compound & space group & case & method & remark & result \\
\hline
Sn$_{5}$Cu$_{6}$ & C2/c & η′-phase structure, axes b < c < a, β = 98°, in shear on (110) along [-110], other stresses relaxed & GGA-PBEsol & - & true shear stress (at 1.4% shear strain) 0.59 GPa; true shear stress (at 3.5% shear strain) 1.42 GPa; true shear stress (at 7% shear strain) 2.77 GPa; true shear stress (at 10.5% shear strain) 4.14 GPa; true shear stress (at 14% shear strain) 5.23 GPa; true shear stress (at 17.5% shear strain) 6.00 GPa \\
a single Y adatom on Fe(100) & - & - & RPBE & the same calculation in r2SCAN+rVV10 missed its lab check on barriers & hopping diffusion barrier in the easiest direction 0.101 eV; barrier for exchange with a surface atom 0.589 eV \\
anatase-structured TiO$_{2}$–ZrO$_{2}$ ordered as a (100) superlattice & - & 2 and 2 cation planes in turn, stress-free, space group Pc, the ideal anatase cell's axes, single domain at 0 K and fixed strain & DFT-LDA & the same calculation in r2SCAN+rVV10 missed its lab check; its symmetry isn't settled & mean static permittivity 40.4; static permittivity normal to the layers 25.8; static permittivity along a 25.8; static permittivity along b 73.6; static permittivity along c 21.9 \\
anatase-structured TiO$_{2}$–SnO$_{2}$ ordered as a (100) superlattice & - & 2 and 1 cation planes in turn, stress-free, space group Imma, the ideal anatase cell's axes, single domain at 0 K and fixed strain & r2SCAN+rVV10 with PBEsol's Born charges and ε∞ & this method missed its lab check & permittivity between fields of ±1 MV/cm (normal to the layers) 37.5; polarization induced by 1 MV/cm (normal to the layers) 3.23 μC/cm²; energy density stored at 1 MV/cm (normal to the layers) 1.61 J/cm³ \\
substitutional As on the Ga site near the interface of Al$_{2}$O$_{3}$ on cation-terminated In$_{0.5}$Ga$_{0.5}$As(001) & - & 9.3 Å into the In0.5Ga0.5As from interface 2, the lower cation-terminated (001) face of In0.5Ga0.5As against Al2O3, at a site bonded to 4 As & HSE & one site in one model; shallow levels aren't counted & stable charge with the Fermi level at the VBM of In0.5Ga0.5As 2 e; stable charge with the Fermi level at the CBM of In0.5Ga0.5As 0.00 e \\
alpha-aluminium oxide & R-3c & C–La defect pair (CAl–LaAl), charge 0, spin 1/2, about C1 symmetry, nucleus: Al with 6 O at 1.76 to 2.05 Å, 2.44 Å from the atom with the most spin & r2SCAN on HSE06 geometries & - & quadrupole coupling eQVzz/h of ²⁷Al -8.01 MHz; net spin on the atom (in its Voronoi cell) 0.004 electrons \\
Al(acac)(CH3) adsorbed on Al/Cu-terminated θ-CuAl2(101) & - & acac: acetylacetonate & RPBE//rev-vdW-DF2 & the same calculation in rev-vdW-DF2 missed its lab check & formation energy (against Al(s), CH4(g), H2O(g) and H2(g)) 5.37 eV \\
SiC (silicon carbide) & P6$_{3}$mc & interstitial helium at a (0001) single Shockley-type stacking fault, (4,2) in Zhdanov notation,, 6H polytype, Zhdanov symbol read towards the Si-terminated face, charge state q = 0 & r²SCAN & - & Bader charge of He (on the lowest site near the fault's middle) -0.10 e; distance from He to its nearest atom (on the lowest site near the fault's middle) 2.011 Å \\
TiSi$_{2}$ (titanium disilicide) & Fddd & vacancy-mediated migration of Sc, substituting for Ti, as a complex with a vacant Ti site, axes ordered a < b < c & PBEsol on r2SCAN geometries & not checked against measurements & solute-vacancy binding energy (positive if they attract) 0.10 eV \\
Sc in place of one Mo atom 2.3 Å below the stepped Mo(321) surface & - & - & RPBE on rescaled rev-vdW-DF2 geometries & the same calculation in rev-vdW-DF2 missed its lab check on pure metals & substitution energy (Sc taken from solid Sc, Mo returned to solid Mo) 0.00 eV; segregation energy (from the like site 4.0 Å deep, negative if this site is favored) 0.02 eV \\
polar orthorhombic (space group No. 29) Hf$_{0.5}$Zr$_{0.5}$O$_{2}$ co-substituted with La (6.25% of cation sites) and Ce (3.12% of cation sites) plus compensating O-site vacancies (1.56% of O sites) & - & unstressed, a single quasi-random Zr$_{15}$Hf$_{14}$La$_{2}$CeO$_{63}$ supercell, uniform P reversal in which polar and spacer layers trade places & HSE06 on r2SCAN+rVV10 geometries & - & calculated band gap (at the transition state) 4.11 eV \\
tetragonal (P4mm) PbZr$_{0.5}$Ti$_{0.5}$O$_{3}$(001) sandwiched between short-circuited Ir(001) electrodes & - & 16 cation planes thick, ending in (Zr,Ti)O2 below and PbO above, ordered alloy, fcc Ir strained to fit the film, abrupt single-domain model, polarized away from the top interface, at the interface that the polarization points away from & r2SCAN+rVV10 & not checked against measurements & distance from the film's outermost cations to the electrode's first plane 2.60 Å; buckling of the electrode's first plane 0.19 Å; Bader charge of the nearer half of the electrode 1.13 e/nm²; mean Bader charge of the film's outermost O -1.10 e; greatest height of the film's O beyond its outermost cations 0.60 Å \\
an N vacancy with added H near the interface of Al2O3 on GaN(0001) & - & 0.9 Å into the GaN from interface 2, the N face, (000-1), of GaN against Al2O3 & HISS & one site in one model; the passivant doesn't stay bonded at the defect; an unsure charge correction; the same calculation in HSE06 missed its lab check & transition level above valence band of GaN (+4/+2) 1.14 eV; transition level above valence band of GaN (+2/0) 3.03 eV \\
C-type scandium(III) oxide & - & F–vacancy defect pair (FO–VO), charge -3, atom: F with 4 Sc at 2.15 to 2.53 Å and 5 O at 2.69 to 2.78 Å, part of the defect & PBEsol ΔSCF on r2SCAN geometries & such values missed their lab check, which had only other elements & core-level F 1s binding-energy shift (relative to F on O's site at charge +1) -1.44 eV \\
TaN & P-6m2 & Ir migration by the vacancy mechanism, on N's site, paired with a vacancy of N & r²SCAN & - & Bader charge of Ir (in the lowest state) -1.80 e; magnetic moment of Ir (in the lowest state) 0 μB; relaxation volume (in the lowest state) 17.6 Å³; shortest Ir-N distance (in the lowest state) 2.28 Å; shortest Ir-Ta distance (in the lowest state) 2.30 Å \\
aluminum adatom on niobium (100) & - & - & transition-state theory on RPBE with r2SCAN+rVV10's prefactor & the same calculation in r2SCAN+rVV10 missed its lab check on barriers & rate per path of hopping in the easiest direction (25 °C) 7.3e-07 s⁻¹; rate per path of hopping in the easiest direction (100 °C) 0.0048 s⁻¹; rate per path of hopping in the easiest direction (250 °C) 110 s⁻¹; rate per path of hopping in the easiest direction (400 °C) 28000 s⁻¹ \\
pristine Cu(111) & - & C atom (bonded to 3 H and C; one of 3 alike) of intact adsorbed (3-aminopropyl)triethoxysilane, surface coverage 0.67 nm⁻² & r2SCAN ΔSCF on r2SCAN+rVV10 geometries & not checked against measurements & core-level C 1s binding-energy shift (relative to C bonded to 3 H and C in gaseous APTES, after adding the adsorbate-free surface's work function) -0.78 eV; initial-state part of the C 1s shift (relative to C bonded to 3 H and C in gaseous APTES, after adding the adsorbate-free surface's work function) 1.03 eV; final-state (screening) part of the C 1s shift (relative to C bonded to 3 H and C in gaseous APTES, after adding the adsorbate-free surface's work function) -1.81 eV \\
α-cristobalite SiO2(101) with 4.9 single silanols per nm² & - & reaction Sn-O-H* + SiCl4 → Sn-O-SiCl3* + HCl (next cycle's ligand exchange; following O-H* + SnCl4 → O-SnCl3* + HCl and then O-SnCl3* + H2O → O-SnCl2(OH)* + HCl and then O-SnCl2(OH)* + H2O → O-SnCl(OH)2* + HCl and then O-SnCl(OH)2* + H2O → O-Sn(OH)3* + HCl; the grafted Sn is bonded to one O and one OH of the surface), 1.63 nm² cell & transition-state theory on rev-vdW-DF2//r2SCAN+rVV10 & r2SCAN+rVV10 missed its lab check on barriers; a higher saddle may lie on the way; the starting surface has a lower form & log10 of the rate of crossing the barrier in s⁻¹ (from the gas at 1 Torr, per free site, 100 °C) 0.5; log10 of the rate of crossing the barrier in s⁻¹ (from the gas at 1 Torr, per free site, 200 °C) 0.5; log10 of the rate of crossing the barrier in s⁻¹ (from the gas at 1 Torr, per free site, 300 °C) 0.5; log10 of the rate of crossing the barrier in s⁻¹ (from the gas at 1 Torr, per free site, 400 °C) 0.6; log10 of the rate constant of crossing the barrier in s⁻¹ (from the adsorbed state, 100 °C) 5.6; log10 of the rate constant of crossing the barrier in s⁻¹ (from the adsorbed state, 200 °C) 6.8 \\
amorphous ternary oxide containing indium and zinc in a mole ratio of 5 to 1 & - & In atom (bonded to 6 O; 3.84 Å from the defect) at an O vacancy holding one H (charge -1; as H on metal; the missing O was bonded to 3 In; nearest metals In at 1.7 Å, In at 1.9 Å, In at 2.3 Å, Zn at 3.0 Å and In at 3.8 Å) & r²SCAN & not checked against measurements; a learned potential made the glass; it may ionize in a larger cell; metals trap two of the electrons, and in HSE06 such forms are almost never as stable as charge +1; without the cell's charged background, about 0.2 eV higher per unit of positive charge; with the core hole its sign may differ & initial-state In 1s binding-energy shift (relative to its element's mean in the defect-free film) -0.29 eV; initial-state In 1s binding-energy shift (relative to the same atom without the defect) -0.03 eV \\
clean (100)-oriented MgO surface & - & surface Mg atom (bonded to 5 O, and to F of the adsorbate; 0.1 Å above the adsorbate-free surface's top heavy atom; one of 4 alike) beside the adsorbed product of the step WF6 → WF5* + F*, surface coverage 0.71 nm⁻² & r2SCAN ΔSCF on r2SCAN+rVV10 geometries & its lab check passed, but had no case like this; its calibration, in a metal, may not carry over; the product may have lower forms & core-level Mg 2p3/2 binding energy (from the vacuum level of the adsorbate-free surface, calibrated to one measured line) 53.80 eV \\
conversion of the ring species cyclo[C(O)CH$_{2}$CH$_{2}$CHCHCH$_{2}$CH$_{2}$CH]* to cyclo[C(O)CH$_{2}$CH$_{2}$CCHCH$_{2}$CH$_{2}$CH]* with release of H* onto Pt(111) & - & - & rev-vdW-DF2 & not checked against measurements & reaction energy (each species adsorbed separately) -0.03 eV \\
gas-phase dissociative electron attachment e⁻ + Co(CO)(NO)(thf) → Co(CO)(thf) + NO⁻ & - & thf: tetrahydrofuran & r2SCAN-D4//ωB97X-D3(BJ) & not checked against measurements & thermochemical threshold energy at 0 K 2.05 eV \\
the reaction CH3* → CH2* + H* on Al-terminated Ni2Al3(10-11) & - & - & rev-vdW-DF2 & - & C-H distance in the transition state (breaking bond) 1.63 Å; magnitude of the transition state's imaginary frequency (rigid slab) 1325 cm-1; net Bader charge on the adsorbate in the transition state -1.44 e; zero-point correction to the forward barrier -0.17 eV \\
first transition state for cleavage of the Ge–Si bond in the SiGe cluster model Ge(SiH$_{3}$)(OH)$_{2}$-SiH$_{3}$ by OH⁻ in aqueous solution & - & 4 further explicit waters, etchant at 1 mol/L, associative path; at this point: Ge-O forms and H transfer & ωB97M-V/SMD//B3LYP-D4 & - & Ge-Si Wiberg bond order (bond to the leaving group) 0.94; intrinsic atomic orbital charge on the central Ge 0.86 e; intrinsic atomic orbital charge on the leaving Si 0.40 e; Ge-O Wiberg bond order (forming bond) 0.10 \\
initially bare Al(111), then modified (added Cl: 1.2 per nm²) & - & recoil ejection of AlCl from the surface, kick along the outward normal to the group fragment of 1 Al and 1 Cl as a whole, which has 6 Al-Al bonds to the surface and whose Al lies 2.18 Å below the highest atom, 0.83 nm² cell at 0 K, one trajectory after a recoil of 2.819 eV & r2SCAN molecular dynamics & - & greatest force pulling the fragment of 1 Al and 1 Cl back 1.48 eV/Å; rise of the fragment of 1 Al and 1 Cl at the greatest force 1.55 Å; angle of its flight from the normal (as the fragment of 1 Al and 1 Cl comes clear) 2 degrees; kinetic energy of its lateral motion (as the fragment of 1 Al and 1 Cl comes clear) 0.00 eV; kinetic energy of its rotation and vibration (as the fragment of 1 Al and 1 Cl comes clear) 0.01 eV; kinetic energy of the slab (as the fragment of 1 Al and 1 Cl comes clear) 0.11 eV \\
surface reaction CH$_{3}$C(CH$_{2}$)OH_ads → CH$_{3}$C(CH)OH_ads + H_ads on single-crystal Ir(100) & - & - & rev-vdW-DF2 & this method missed its lab check & activation barrier from the adsorbed reactant 0.32 eV; energy of the transition state relative to the gas-phase reactant -1.51 eV \\
dissociation of Ru(CO)$_{5}$* into Ru(CO)$_{4}$* and CO* on the Ru(0001) surface precovered with CO at 7.5 nm⁻² & - & in-plane cell area 1.59 nm² & r2SCAN+rVV10//rev-vdW-DF2 & the same calculation in rev-vdW-DF2 missed its lab check on clean surfaces' barriers; the saddle has no imaginary mode on a rigid slab & energy of the transition state relative to the gas-phase reactant -3.77 eV; energy of the transition state less that on the clean surface, both relative to the gas 1.46 eV \\
alpha-calcium fluoride & - & Se dopant on a F site (SeF) & r²SCAN & - & Bader charge of the Se atom (defect charge +5) 2.32 e; Bader charge of the Se atom (defect charge +3) 1.15 e; Bader charge of the Se atom (defect charge +2) 0.53 e; Bader charge of the Se atom (defect charge +1) -0.06 e; Bader charge of the Se atom (defect charge 0) -0.65 e; Bader charge of the Se atom (defect charge -1) -1.29 e \\
o-Hf$_{0.5}$Zr$_{0.5}$O$_{2}$(100) on a-SiO$_{2}$ & - & O vacancy (charge -2; 5.9 Å into the orthorhombic Hf0.5Zr0.5O2 from the interface; nearest its centre are Zr at 1.8 Å, Zr at 2.0 Å and Hf at 2.1 Å) in a stack & PBEsol on HSE06 geometries & atoms' shifts narrowly missed their lab check; one small model of the interface; the alloy is an ordered stand-in & initial-state O 1s binding-energy shift caused by the defect (one atom 2.8 Å from the defect's centre) -0.31 eV; initial-state O 1s binding-energy shift caused by the defect (one atom 2.9 Å from the defect's centre) -0.30 eV; initial-state O 1s binding-energy shift caused by the defect (one atom 3.0 Å from the defect's centre) -0.15 eV; initial-state O 1s binding-energy shift caused by the defect (mean over 2 atoms 3.1 Å from the defect's centre, the lower in value of 2 sorts there) -0.21 eV; initial-state O 1s binding-energy shift caused by the defect (one atom 3.1 Å from the defect's centre, the higher in value of 2 sorts there) -0.14 eV; initial-state Hf 4f binding-energy shift caused by the defect (one atom 3.2 Å from the defect's centre) -0.29 eV \\
the reactant complex of the gas-phase ligand exchange TiCpCl3 + Al(CH3)3 → Ti(CH3)Cl3 + Al(CH3)2Cp & - & singlet & ωB97X-D3(BJ) & - & Al-C distance (bond that the reaction forms) 3.87 Å; Al-C Mayer bond order (bond that the reaction forms) 0.00 \\
O vacancy plus N close to the interface between SiO$_{2}$ and the (1-100) face of GaN & - & at a depth of 0.7 Å in amorphous SiO$_{2}$ from interface 1 & HISS & one site in one model; the defect moves or rebonds away from this site; includes a wider rearrangement of the stack; the same calculation in HSE06 missed its lab check & transition level above valence band of GaN (+2/+1) 0.49 eV; transition level above valence band of GaN (+1/0) 0.33 eV \\
amorphous In-Ga-Zn-O (In:Ga:Zn = 1:4:1) & - & Ga atom (bonded to 4 O; 3.80 Å from the defect) at an O vacancy (charge 0; the missing O was bonded to 3 Ga; nearest metals Ga at 1.5 Å, Ga at 1.6 Å, Ga at 2.6 Å, Ga at 3.5 Å and Zn at 3.5 Å) & HSE06 on r2SCAN geometries & such values missed their lab check; a learned potential made the glass & quadrupole coupling C_Q of ⁷¹Ga 11.2 MHz \\